Simulation summary

1. an N vacancy near the interface of SiO2 on Si3N4 (model 2), 0.4 Å into the amorphous SiO2 from interface 2, at a site bonded to 3 Si: r2SCAN (remark: one site in one model; shallow levels aren't counted; includes a wider rearrangement of the stack; the defect moves or rebonds away from this site) stable charge with the Fermi level at the VBM of amorphous Si3N4 1 e, stable charge with the Fermi level at the CBM of amorphous Si3N4 -1 e